Relaxed structures from a DFT study of Ge on Si's site at the C core of the basal 30° Shockley partial in SiC (P63mc)

They can include metastable forms and reference structures, such as a clean host or a free molecule. Learned potentials proposed many of the starting structures, and made any amorphous part.

The defect in the dipole's cell (C448GeSi447, charge -1, net moment 0.9 μB), relaxed in r2SCAN:
896
Lattice="19.1785 -20.1684 -0.681 18.2296 20.1684 0.7312 0 0 12.3107" pbc="T T T"
Si 20.818 -2.199 0.134
C 15.402 -0.332 0.09
Si 11.866 0.26 0.057
C 17.269 -17.956 0.191
Si 20.833 -17.331 0.194
C 20.897 -5.353 0.243
Si 19.106 -4.729 0.23
C 19.053 -2.834 0.159
C 24.432 -2.799 0.186
Si 15.493 -2.221 0.195
Si 26.209 -2.136 0.197
C 15.553 -15.434 0.288
C 20.888 -15.44 0.251
Si 19.114 -14.81 0.263
C 19.144 -12.913 0.297
C 24.503 -12.925 0.318
Si 15.588 -12.29 0.33
Si 20.927 -12.29 0.296
C 15.594 -10.404 0.328
C 20.933 -10.397 0.305
Si 17.371 -9.774 0.305
Si 22.715 -9.762 0.326
C 17.363 -7.88 0.286
C 22.707 -7.86 0.318
Si 15.583 -7.264 0.301
Si 20.919 -7.244 0.285
C 15.564 -5.379 0.273
Si 13.784 -4.762 0.315
Si 24.474 -4.695 0.279
C 13.746 -2.872 0.281
Si 10.248 -2.323 0.346
C 13.808 -12.904 0.369
C 10.257 -10.392 0.43
C 26.289 -10.401 0.385
Si 12.037 -9.777 0.378
C 12.033 -7.895 0.358
Si 10.252 -7.289 0.42
Si 26.285 -7.21 0.392
C 10.248 -5.417 0.425
C 26.281 -5.298 0.359
Si 28.071 -9.767 0.451
C 28.067 -7.854 0.476
Si 8.477 -4.787 0.497
Si 29.895 -4.698 0.543
C 8.484 -2.909 0.537
C 31.673 -5.35 0.596
C 29.939 -2.801 0.603
Si 8.659 0.248 0.597
C 3.217 -2.845 0.665
Si 4.994 -2.22 0.65
Si 31.754 -2.19 0.689
C 5.067 -0.327 0.749
C 31.879 -0.297 0.836
Si 3.32 0.315 0.776
Si 35.42 0.324 0.836
Si 30.143 0.346 0.911
C 3.424 2.204 0.872
Si 7.048 2.788 0.935
C 8.846 2.115 0.986
C 30.201 2.243 1.027
Si 33.74 2.846 0.962
C 7.09 4.687 0.996
Si 5.302 5.338 0.966
Si 7.112 7.861 1.043
Si 28.481 2.971 1.144
Si 10.697 5.297 1.12
Si 32.02 5.372 1.073
C 10.691 7.213 1.124
C 28.49 4.827 1.165
Si 26.711 5.419 1.243
C 26.709 7.296 1.234
Si 12.472 7.855 1.206
Si 28.489 7.902 1.176
C 12.465 9.755 1.215
Si 24.926 10.397 1.229
C 24.927 12.278 1.225
Si 12.472 12.924 1.247
C 24.997 2.252 1.317
Si 12.522 2.785 1.347
C 12.498 4.684 1.255
C 23.181 4.752 1.323
Si 16.077 5.349 1.325
Si 21.404 5.372 1.343
C 16.053 7.246 1.282
C 21.384 7.264 1.31
Si 17.828 7.876 1.303
Si 23.154 7.896 1.285
C 17.818 9.765 1.291
C 23.149 9.775 1.266
Si 14.248 10.391 1.26
Si 19.596 10.399 1.292
C 14.253 12.291 1.28
C 19.603 12.292 1.299
Si 17.827 12.916 1.307
Si 23.157 12.908 1.27
C 17.852 14.804 1.338
C 23.172 14.79 1.301
Si 16.08 15.439 1.337
Si 21.408 15.431 1.336
Si 25.074 0.353 1.438
C 14.34 2.188 1.418
C 19.706 2.215 1.427
Si 17.918 2.837 1.425
Si 23.223 2.865 1.372
C 17.865 4.726 1.357
C 16.131 17.334 1.398
Si 17.921 17.966 1.415
C 23.343 -0.297 1.527
Si 19.809 0.32 1.535
C 18.001 19.859 1.494
C 18.063 -0.322 1.575
Si 14.452 0.296 1.598
C 19.93 -17.958 1.719
Si 18.166 -17.328 1.739
C 16.396 -2.848 1.733
C 21.731 -2.822 1.696
Si 18.152 -2.211 1.687
Si 23.502 -2.181 1.69
C 12.662 -0.356 1.697
C 18.216 -15.438 1.796
Si 16.448 -14.808 1.827
Si 21.792 -14.816 1.799
C 21.821 -12.915 1.834
Si 18.254 -12.291 1.84
C 18.261 -10.401 1.843
Si 20.04 -9.768 1.841
C 14.695 -7.883 1.849
C 20.031 -7.871 1.826
Si 18.249 -7.254 1.818
C 18.227 -5.365 1.782
C 23.582 -5.334 1.82
Si 16.443 -4.741 1.794
Si 21.783 -4.718 1.776
C 27.206 -2.72 1.816
Si 12.829 -2.239 1.809
C 16.474 -12.913 1.86
Si 12.926 -12.278 1.918
Si 23.608 -12.294 1.854
C 12.928 -10.399 1.909
C 23.611 -10.395 1.871
Si 14.704 -9.774 1.87
Si 25.394 -9.759 1.915
C 25.388 -7.846 1.92
Si 12.913 -7.27 1.885
Si 23.598 -7.23 1.862
C 12.894 -5.384 1.869
Si 11.113 -4.762 1.947
Si 27.191 -4.653 1.904
Si 9.364 -9.777 1.977
C 9.361 -7.901 1.964
Si 7.588 -7.278 2.023
Si 28.965 -7.222 2.033
C 7.596 -5.403 2.047
C 11.068 -2.838 1.956
C 28.975 -5.317 2.05
Si 5.836 -4.75 2.105
Si 7.662 -2.258 2.118
Si 29.052 -2.158 2.144
Si 32.581 -4.721 2.159
C 5.874 -2.857 2.163
C 32.631 -2.825 2.227
Si 2.345 -2.206 2.215
C 7.821 -0.368 2.198
Si 34.431 -2.199 2.265
C 2.417 -0.313 2.292
Si 0.664 0.322 2.315
Si 6.02 0.29 2.276
Si 27.636 0.551 2.348
C 34.52 -0.306 2.364
Si 32.762 0.332 2.402
C 6.124 2.176 2.442
Si 4.341 2.821 2.428
C 29.273 -0.292 2.455
C 32.844 2.22 2.496
C 4.395 4.715 2.488
Si 9.779 2.728 2.615
Si 31.093 2.861 2.568
C 9.792 4.647 2.624
C 31.125 4.75 2.617
Si 8 5.31 2.559
C 8.009 7.224 2.587
C 27.619 2.369 2.707
Si 29.372 5.416 2.697
C 29.378 7.295 2.707
Si 9.793 7.851 2.653
C 9.787 9.757 2.679
Si 11.569 10.394 2.745
Si 25.852 2.917 2.826
C 25.827 4.791 2.8
Si 13.395 5.329 2.796
Si 24.054 5.396 2.846
C 13.376 7.232 2.759
C 18.721 7.255 2.849
C 24.043 7.281 2.822
Si 15.154 7.866 2.809
Si 20.494 7.884 2.846
Si 25.818 7.902 2.779
C 15.144 9.759 2.805
C 20.485 9.77 2.829
C 25.815 9.776 2.76
Si 16.925 10.395 2.828
Si 22.262 10.402 2.81
C 11.569 12.302 2.771
C 16.931 12.291 2.841
C 22.266 12.289 2.811
Si 15.152 12.916 2.829
Si 20.494 12.915 2.839
C 11.607 2.135 2.889
C 22.356 2.23 2.93
Si 15.239 2.823 2.945
C 15.191 4.713 2.864
C 20.527 4.736 2.893
Si 18.745 5.36 2.889
C 15.178 14.808 2.861
C 20.515 14.801 2.869
Si 18.748 15.437 2.887
C 18.793 17.329 2.944
C 26.054 -0.247 2.991
Si 22.447 0.335 3.047
C 17.038 2.205 2.973
Si 20.577 2.847 2.952
C 15.407 -0.336 3.128
C 20.701 -0.311 3.093
Si 17.152 0.309 3.087
C 19.052 -2.835 3.24
Si 20.816 -2.199 3.214
C 17.269 -17.956 3.269
Si 20.835 -17.332 3.27
C 20.889 -15.441 3.328
Si 19.115 -14.811 3.34
C 15.564 -5.378 3.347
C 20.897 -5.353 3.322
Si 19.106 -4.73 3.309
C 13.745 -2.871 3.333
C 24.448 -2.787 3.262
Si 15.493 -2.225 3.258
Si 26.237 -2.117 3.281
Si 11.791 0.253 3.29
C 15.553 -15.434 3.366
C 13.808 -12.904 3.446
C 19.144 -12.913 3.374
C 24.501 -12.922 3.396
Si 15.588 -12.29 3.406
Si 20.927 -12.291 3.374
C 15.594 -10.404 3.403
C 20.933 -10.397 3.383
Si 17.371 -9.774 3.382
Si 22.715 -9.763 3.403
C 12.032 -7.895 3.435
C 17.363 -7.88 3.362
C 22.706 -7.861 3.396
Si 15.583 -7.264 3.378
Si 20.919 -7.245 3.364
C 26.283 -5.298 3.435
Si 13.784 -4.762 3.385
Si 24.48 -4.689 3.356
C 10.256 -10.391 3.508
C 26.289 -10.401 3.463
Si 12.037 -9.777 3.454
Si 28.071 -9.766 3.528
Si 10.252 -7.289 3.488
Si 26.285 -7.21 3.469
C 10.247 -5.418 3.494
C 28.067 -7.854 3.553
Si 8.475 -4.791 3.586
Si 29.894 -4.699 3.625
C 8.473 -2.918 3.647
Si 10.228 -2.318 3.6
C 31.672 -5.35 3.674
C 3.218 -2.845 3.736
C 29.935 -2.803 3.693
Si 4.997 -2.219 3.719
Si 31.749 -2.185 3.774
C 5.08 -0.326 3.791
Si 3.326 0.315 3.833
Si 8.591 0.264 3.84
C 31.859 -0.293 3.933
Si 35.422 0.324 3.914
C 3.427 2.203 3.946
Si 30.103 0.354 4.006
Si 7.034 2.804 4.02
Si 33.74 2.846 4.039
Si 5.299 5.343 4.043
C 8.812 2.14 4.082
C 30.204 2.241 4.111
C 7.083 4.697 4.075
Si 7.112 7.861 4.12
C 10.217 -0.507 4.157
Si 28.475 2.927 4.231
C 28.486 4.803 4.247
Si 10.699 5.299 4.194
Si 32.021 5.372 4.15
C 10.691 7.214 4.2
C 12.504 4.69 4.325
Si 26.713 5.413 4.321
C 26.71 7.293 4.312
Si 12.473 7.854 4.282
Si 28.489 7.904 4.254
C 12.465 9.755 4.292
C 23.149 9.775 4.344
Si 14.248 10.391 4.338
Si 24.926 10.399 4.306
C 24.928 12.28 4.301
Si 12.472 12.924 4.325
Si 23.158 12.909 4.346
C 24.997 2.261 4.391
Si 12.537 2.797 4.417
Si 23.224 2.866 4.447
C 17.864 4.725 4.435
C 23.181 4.753 4.4
Si 16.076 5.348 4.403
Si 21.404 5.372 4.42
C 16.052 7.245 4.36
C 21.384 7.264 4.387
Si 17.828 7.876 4.381
Si 23.154 7.896 4.362
C 17.818 9.765 4.369
Si 19.596 10.399 4.37
C 14.253 12.291 4.358
C 19.603 12.291 4.377
Si 17.827 12.916 4.385
C 17.852 14.804 4.416
C 23.173 14.791 4.374
Si 16.081 15.439 4.415
Si 21.408 15.432 4.411
Si 25.113 0.37 4.499
C 14.358 2.191 4.489
C 19.704 2.215 4.506
Si 17.915 2.835 4.503
C 16.132 17.333 4.476
Si 17.921 17.966 4.493
C 23.363 -0.288 4.588
Si 19.799 0.32 4.613
C 18.002 19.859 4.573
C 12.85 -0.37 4.737
C 18.045 -0.321 4.653
Si 14.539 0.296 4.657
C 19.933 -17.959 4.796
Si 18.167 -17.33 4.817
C 16.386 -2.845 4.81
C 21.735 -2.82 4.771
Si 18.145 -2.21 4.764
Si 23.507 -2.173 4.763
C 18.217 -15.439 4.874
Si 16.448 -14.808 4.905
Si 21.789 -14.812 4.878
C 16.473 -12.912 4.938
C 21.82 -12.912 4.911
Si 18.254 -12.291 4.918
Si 23.607 -12.293 4.933
C 18.261 -10.401 4.921
C 23.611 -10.394 4.949
Si 14.708 -9.779 4.947
Si 20.039 -9.769 4.919
C 14.705 -7.895 4.926
C 20.03 -7.871 4.904
Si 18.247 -7.254 4.896
Si 23.598 -7.23 4.938
C 12.927 -5.422 4.945
C 18.223 -5.365 4.859
C 23.583 -5.334 4.894
Si 16.438 -4.74 4.872
Si 21.785 -4.716 4.853
C 27.197 -2.731 4.898
Si 12.875 -2.264 4.879
Si 12.927 -12.277 4.995
C 12.929 -10.398 4.987
Si 25.394 -9.758 4.992
C 9.364 -7.892 5.043
C 25.389 -7.845 4.997
Si 12.93 -7.289 4.962
Si 11.153 -4.839 5.02
Si 27.189 -4.657 4.982
C 11.168 -3.009 5.023
Si 9.366 -9.773 5.055
Si 7.587 -7.279 5.102
Si 28.965 -7.224 5.111
C 7.589 -5.406 5.126
C 28.973 -5.321 5.129
Si 5.827 -4.756 5.183
Si 32.583 -4.722 5.235
C 5.842 -2.87 5.242
Si 7.6 -2.25 5.2
Si 29.023 -2.146 5.223
C 32.636 -2.828 5.302
Si 2.353 -2.207 5.292
Si 34.433 -2.199 5.341
C 7.614 -0.357 5.296
C 2.436 -0.313 5.368
C 34.526 -0.306 5.439
Si 0.673 0.321 5.391
Si 5.926 0.306 5.367
C 29.161 -0.262 5.516
Si 32.774 0.333 5.471
C 6.1 2.19 5.522
Si 4.331 2.832 5.507
C 32.848 2.221 5.574
Si 31.097 2.863 5.642
C 4.389 4.722 5.566
Si 8.001 5.311 5.636
Si 9.798 2.742 5.681
C 9.797 4.656 5.7
C 31.127 4.752 5.694
C 8.009 7.224 5.665
Si 9.793 7.851 5.731
C 27.59 2.372 5.78
Si 29.373 5.418 5.766
C 13.375 7.233 5.837
C 29.379 7.296 5.781
C 9.788 9.758 5.756
C 25.816 9.778 5.837
Si 11.569 10.394 5.822
C 11.569 12.301 5.849
C 10.244 -0.513 5.897
C 11.639 2.155 5.945
Si 25.837 2.928 5.901
C 15.189 4.714 5.945
C 25.821 4.797 5.879
Si 13.394 5.331 5.875
Si 24.051 5.399 5.924
C 18.721 7.255 5.927
C 24.042 7.284 5.9
Si 15.154 7.867 5.887
Si 20.494 7.884 5.924
Si 25.819 7.903 5.856
C 15.144 9.759 5.883
C 20.486 9.77 5.907
Si 16.925 10.395 5.905
Si 22.262 10.402 5.887
C 16.931 12.29 5.919
C 22.268 12.291 5.889
Si 15.153 12.916 5.907
Si 20.495 12.916 5.916
C 15.179 14.807 5.938
C 20.517 14.802 5.947
C 25.947 -0.285 6.047
C 22.359 2.23 6.008
Si 15.236 2.824 6.026
Si 20.578 2.847 6.029
C 20.528 4.735 5.97
Si 18.746 5.36 5.966
Si 18.749 15.437 5.964
C 18.797 17.331 6.022
Si 22.458 0.335 6.114
Si 27.59 0.554 6.143
C 17.036 2.206 6.054
C 15.404 -0.332 6.234
C 20.708 -0.311 6.166
Si 11.873 0.264 6.181
Si 17.15 0.311 6.182
C 17.269 -17.956 6.347
Si 20.834 -17.332 6.35
C 19.053 -2.834 6.315
C 24.432 -2.799 6.341
Si 15.494 -2.221 6.347
Si 20.818 -2.199 6.289
C 15.553 -15.434 6.444
C 20.888 -15.441 6.406
Si 19.115 -14.81 6.418
C 17.363 -7.88 6.442
Si 20.919 -7.244 6.441
C 15.564 -5.378 6.428
C 20.897 -5.353 6.399
Si 19.106 -4.729 6.386
Si 24.474 -4.695 6.434
C 13.747 -2.872 6.425
Si 26.209 -2.136 6.353
C 13.808 -12.904 6.524
C 19.144 -12.913 6.452
C 24.503 -12.924 6.473
Si 15.588 -12.29 6.485
Si 20.927 -12.29 6.452
C 15.593 -10.404 6.484
C 20.933 -10.397 6.461
C 26.288 -10.4 6.54
Si 12.037 -9.776 6.534
Si 17.371 -9.774 6.461
Si 22.715 -9.762 6.481
C 12.032 -7.894 6.513
C 22.707 -7.86 6.474
Si 15.583 -7.263 6.456
Si 26.285 -7.21 6.547
C 26.281 -5.298 6.514
Si 13.784 -4.761 6.465
Si 10.248 -2.315 6.495
C 10.257 -10.392 6.585
Si 28.071 -9.766 6.606
C 28.067 -7.854 6.632
Si 10.252 -7.287 6.575
C 10.248 -5.414 6.579
Si 8.478 -4.785 6.652
Si 29.895 -4.698 6.698
C 8.486 -2.907 6.691
Si 8.666 0.251 6.747
C 31.673 -5.35 6.751
C 3.218 -2.845 6.819
C 29.939 -2.801 6.758
Si 4.996 -2.22 6.805
Si 31.754 -2.19 6.844
C 5.072 -0.327 6.902
Si 3.323 0.315 6.93
C 31.879 -0.297 6.992
Si 35.42 0.324 6.992
C 3.425 2.204 7.027
Si 30.143 0.346 7.066
C 8.846 2.12 7.14
Si 7.048 2.79 7.089
Si 33.74 2.845 7.118
Si 5.302 5.339 7.12
C 30.201 2.243 7.182
C 7.09 4.688 7.151
Si 32.02 5.372 7.228
Si 7.111 7.863 7.198
Si 28.481 2.971 7.299
C 28.49 4.827 7.321
Si 10.695 5.303 7.275
C 10.69 7.217 7.279
Si 28.489 7.902 7.331
C 12.499 4.695 7.406
Si 26.711 5.419 7.398
C 16.052 7.246 7.438
C 26.709 7.296 7.389
Si 12.472 7.855 7.36
Si 23.154 7.896 7.441
C 12.465 9.756 7.37
C 17.818 9.765 7.447
C 23.149 9.775 7.422
Si 14.249 10.391 7.416
Si 19.596 10.399 7.447
Si 24.926 10.398 7.384
C 14.253 12.291 7.436
C 24.927 12.278 7.379
Si 12.472 12.924 7.402
Si 23.157 12.908 7.425
C 24.997 2.252 7.472
Si 12.525 2.801 7.493
Si 23.223 2.865 7.528
C 17.865 4.726 7.512
C 23.181 4.752 7.478
Si 16.076 5.35 7.481
Si 21.404 5.372 7.498
C 21.384 7.264 7.465
Si 17.828 7.876 7.459
C 19.603 12.292 7.454
Si 17.827 12.916 7.462
C 17.852 14.804 7.493
C 23.172 14.791 7.456
Si 16.08 15.439 7.493
Si 21.408 15.432 7.491
Si 25.074 0.353 7.593
C 14.341 2.192 7.572
C 19.706 2.215 7.583
Si 17.917 2.837 7.58
C 16.131 17.334 7.554
Si 17.921 17.966 7.571
C 18.001 19.859 7.649
C 18.059 -0.322 7.729
C 23.342 -0.297 7.682
Si 14.465 0.299 7.742
Si 19.807 0.32 7.69
Si 18.15 -2.21 7.842
Si 23.501 -2.181 7.845
C 12.698 -0.371 7.787
C 19.93 -17.958 7.874
Si 18.166 -17.328 7.894
C 18.226 -5.365 7.937
Si 16.442 -4.741 7.949
Si 21.782 -4.718 7.932
C 16.394 -2.847 7.888
C 21.73 -2.822 7.851
C 18.216 -15.438 7.951
Si 16.448 -14.808 7.983
Si 21.792 -14.816 7.955
C 16.474 -12.913 8.016
C 21.821 -12.915 7.989
Si 18.254 -12.291 7.995
Si 23.607 -12.293 8.01
C 18.261 -10.401 7.998
C 23.611 -10.394 8.026
Si 14.703 -9.773 8.025
Si 20.04 -9.768 7.996
C 14.694 -7.882 8.004
C 20.031 -7.871 7.981
Si 12.913 -7.268 8.04
Si 18.248 -7.254 7.973
Si 23.598 -7.23 8.017
C 12.894 -5.381 8.023
C 23.582 -5.333 7.976
C 27.206 -2.72 7.972
Si 12.832 -2.242 7.953
Si 12.926 -12.277 8.073
C 12.928 -10.399 8.065
Si 9.364 -9.777 8.132
Si 25.394 -9.758 8.07
C 9.361 -7.9 8.119
C 25.388 -7.846 8.076
Si 11.113 -4.758 8.101
Si 27.191 -4.653 8.059
C 11.066 -2.828 8.111
Si 7.588 -7.278 8.178
Si 28.966 -7.222 8.188
C 7.596 -5.404 8.2
C 28.975 -5.317 8.206
Si 5.836 -4.75 8.26
Si 32.581 -4.721 8.314
C 5.874 -2.857 8.318
Si 7.663 -2.26 8.274
Si 29.052 -2.158 8.299
C 32.631 -2.825 8.382
Si 2.346 -2.206 8.369
Si 34.431 -2.199 8.42
C 7.827 -0.368 8.352
C 2.418 -0.313 8.446
Si 6.022 0.29 8.431
C 34.52 -0.306 8.52
Si 0.665 0.322 8.469
Si 27.635 0.551 8.503
C 29.273 -0.292 8.61
Si 32.762 0.332 8.557
C 6.125 2.176 8.597
Si 4.341 2.821 8.583
C 4.395 4.715 8.643
C 32.844 2.22 8.652
Si 31.093 2.861 8.723
Si 7.996 5.316 8.714
C 8.007 7.228 8.742
Si 9.771 2.746 8.767
C 9.785 4.659 8.778
C 31.125 4.75 8.773
Si 9.792 7.853 8.809
C 9.787 9.758 8.834
C 27.619 2.369 8.862
Si 29.372 5.416 8.852
C 13.376 7.234 8.915
C 29.378 7.295 8.862
Si 25.818 7.902 8.934
C 25.815 9.776 8.915
Si 11.569 10.394 8.9
C 11.569 12.302 8.926
C 11.6 2.209 9.034
Si 25.852 2.917 8.982
C 15.19 4.714 9.02
C 20.526 4.736 9.049
C 25.827 4.791 8.955
Si 13.395 5.333 8.952
Si 18.745 5.36 9.044
Si 24.054 5.396 9.001
C 18.721 7.255 9.005
C 24.043 7.281 8.977
Si 15.154 7.867 8.965
Si 20.493 7.884 9.001
C 15.144 9.76 8.961
C 20.485 9.77 8.985
Si 16.925 10.395 8.983
Si 22.262 10.402 8.965
C 16.931 12.291 8.996
C 22.267 12.29 8.966
Si 15.152 12.917 8.984
Si 20.494 12.915 8.994
C 15.178 14.808 9.016
C 20.515 14.801 9.024
Si 18.748 15.437 9.042
C 26.054 -0.247 9.147
C 17.037 2.206 9.128
C 22.355 2.23 9.086
Si 15.237 2.824 9.101
Si 20.576 2.847 9.107
C 18.794 17.329 9.099
C 20.7 -0.311 9.248
Si 17.149 0.31 9.244
Si 22.446 0.335 9.202
C 15.402 -0.334 9.286
C 17.269 -17.956 9.424
Si 20.835 -17.332 9.425
C 19.05 -2.834 9.395
C 24.448 -2.787 9.418
Si 15.491 -2.223 9.414
Si 20.815 -2.199 9.369
Si 26.237 -2.117 9.436
Ge 11.77 0.255 9.433
C 15.553 -15.434 9.521
C 20.889 -15.441 9.483
Si 19.115 -14.811 9.495
C 19.144 -12.913 9.529
Si 20.927 -12.291 9.529
C 20.933 -10.397 9.538
Si 17.37 -9.773 9.537
C 17.363 -7.879 9.518
Si 15.583 -7.263 9.533
Si 20.919 -7.244 9.519
C 15.563 -5.377 9.503
C 20.896 -5.353 9.478
Si 13.783 -4.76 9.54
Si 19.105 -4.729 9.465
Si 24.48 -4.689 9.511
C 13.742 -2.868 9.487
C 13.808 -12.904 9.602
C 24.501 -12.921 9.551
Si 15.588 -12.29 9.561
C 15.594 -10.404 9.558
C 26.288 -10.4 9.618
Si 12.037 -9.777 9.61
Si 22.715 -9.763 9.559
C 12.033 -7.894 9.59
C 22.706 -7.861 9.552
Si 10.252 -7.289 9.642
Si 26.285 -7.21 9.624
C 10.246 -5.418 9.649
C 26.283 -5.298 9.59
C 10.257 -10.391 9.663
Si 28.071 -9.766 9.683
C 28.067 -7.854 9.709
Si 8.471 -4.797 9.741
C 31.672 -5.35 9.829
Si 29.894 -4.699 9.781
C 8.466 -2.927 9.803
C 29.935 -2.803 9.848
Si 10.218 -2.331 9.765
C 3.218 -2.845 9.891
Si 4.997 -2.22 9.874
Si 31.749 -2.185 9.929
C 5.08 -0.326 9.946
Si 3.326 0.315 9.987
Si 8.575 0.264 10.003
C 31.859 -0.293 10.088
Si 35.422 0.324 10.069
C 3.427 2.203 10.101
Si 30.103 0.354 10.161
C 8.812 2.14 10.235
Si 7.033 2.805 10.176
Si 33.74 2.846 10.195
C 7.082 4.698 10.23
Si 5.299 5.343 10.199
C 30.204 2.241 10.266
Si 32.021 5.372 10.305
Si 7.111 7.863 10.276
C 10.164 -0.544 10.37
Si 28.475 2.927 10.386
C 28.486 4.803 10.402
Si 10.698 5.302 10.351
C 10.691 7.216 10.356
Si 12.473 7.855 10.438
Si 28.489 7.904 10.409
C 12.465 9.755 10.448
C 24.997 2.261 10.546
C 12.505 4.699 10.486
Si 26.713 5.413 10.476
C 16.052 7.245 10.516
C 21.384 7.264 10.542
C 26.71 7.294 10.467
Si 17.827 7.876 10.537
Si 23.154 7.896 10.518
C 17.818 9.765 10.525
C 23.149 9.775 10.499
Si 14.249 10.391 10.493
Si 19.596 10.399 10.525
Si 24.926 10.399 10.461
C 14.253 12.291 10.513
C 19.603 12.292 10.532
C 24.928 12.28 10.456
Si 12.472 12.924 10.48
Si 17.827 12.916 10.54
Si 23.158 12.909 10.501
C 23.173 14.791 10.529
C 14.353 2.19 10.645
Si 12.535 2.81 10.575
Si 23.224 2.866 10.603
C 17.864 4.725 10.591
C 23.181 4.753 10.555
Si 16.075 5.348 10.559
Si 21.404 5.372 10.575
C 17.852 14.804 10.572
Si 16.081 15.439 10.57
Si 21.408 15.432 10.567
C 16.132 17.333 10.631
Si 17.921 17.966 10.648
C 23.363 -0.288 10.743
Si 25.113 0.37 10.654
C 19.703 2.215 10.661
Si 17.914 2.835 10.659
C 18.002 19.859 10.728
C 18.042 -0.321 10.81
Si 14.54 0.296 10.823
Si 19.797 0.32 10.769
C 21.734 -2.82 10.926
Si 18.143 -2.21 10.92
Si 23.506 -2.173 10.918
C 19.933 -17.959 10.952
Si 18.167 -17.329 10.972
C 18.217 -15.439 11.029
Si 21.789 -14.812 11.033
C 18.223 -5.364 11.015
C 23.583 -5.334 11.05
Si 16.436 -4.739 11.027
Si 21.785 -4.716 11.008
C 16.383 -2.844 10.967
Si 12.877 -2.274 11.045
C 12.868 -0.391 10.953
Si 16.448 -14.808 11.061
C 16.473 -12.912 11.094
C 21.82 -12.912 11.067
Si 18.254 -12.291 11.073
Si 23.607 -12.294 11.088
C 12.929 -10.398 11.142
C 18.26 -10.401 11.076
C 23.611 -10.394 11.105
Si 14.708 -9.779 11.103
Si 20.039 -9.769 11.074
Si 25.394 -9.758 11.148
C 14.706 -7.895 11.082
C 20.03 -7.871 11.059
Si 12.93 -7.289 11.118
Si 18.246 -7.254 11.051
Si 23.598 -7.23 11.093
C 12.928 -5.422 11.101
Si 27.189 -4.657 11.137
C 27.198 -2.731 11.053
Si 12.927 -12.277 11.15
Si 9.366 -9.773 11.21
C 9.364 -7.893 11.197
C 25.389 -7.845 11.153
Si 11.153 -4.843 11.177
C 11.167 -3.016 11.184
Si 7.587 -7.28 11.258
Si 28.965 -7.224 11.266
C 7.587 -5.409 11.283
C 28.973 -5.321 11.284
Si 5.826 -4.757 11.339
Si 32.583 -4.722 11.391
C 5.84 -2.871 11.399
Si 7.597 -2.252 11.356
Si 2.352 -2.207 11.447
Si 29.023 -2.146 11.378
C 32.636 -2.828 11.457
Si 34.433 -2.199 11.497
C 7.602 -0.358 11.458
C 2.436 -0.313 11.523
Si 0.673 0.321 11.547
Si 5.919 0.306 11.525
C 34.526 -0.306 11.594
Si 32.774 0.333 11.626
C 29.161 -0.262 11.671
C 6.099 2.19 11.678
C 32.848 2.221 11.729
Si 4.33 2.833 11.663
C 4.388 4.723 11.722
Si 9.797 2.74 11.838
Si 31.097 2.863 11.797
C 31.127 4.752 11.849
Si 8.001 5.311 11.791
C 8.009 7.224 11.82
C 27.59 2.372 11.935
C 9.797 4.654 11.855
Si 29.373 5.418 11.921
C 29.379 7.296 11.936
Si 9.793 7.851 11.887
C 9.787 9.757 11.912
C 25.821 4.797 12.035
Si 13.393 5.331 12.035
C 13.375 7.233 11.995
Si 15.154 7.867 12.043
Si 25.819 7.903 12.011
C 15.144 9.759 12.038
C 25.816 9.778 11.993
Si 11.569 10.394 11.978
Si 22.262 10.402 12.043
C 11.569 12.301 12.004
C 22.268 12.291 12.044
C 10.237 -0.522 12.062
C 11.637 2.151 12.102
Si 25.837 2.928 12.056
C 15.189 4.713 12.101
C 20.528 4.735 12.126
Si 18.746 5.36 12.121
Si 24.051 5.399 12.079
C 18.721 7.255 12.082
C 24.042 7.283 12.055
Si 20.494 7.884 12.079
C 20.486 9.77 12.062
Si 16.925 10.395 12.061
C 16.931 12.29 12.074
Si 15.153 12.916 12.062
Si 20.495 12.916 12.071
C 15.179 14.807 12.094
C 20.517 14.802 12.102
Si 18.749 15.437 12.12
C 25.947 -0.285 12.202
C 17.034 2.206 12.21
C 22.359 2.23 12.163
Si 15.233 2.822 12.182
Si 20.578 2.847 12.184
C 18.797 17.331 12.177
C 20.708 -0.311 12.321
Si 17.148 0.311 12.343
Si 22.458 0.335 12.269
Si 27.59 0.554 12.298
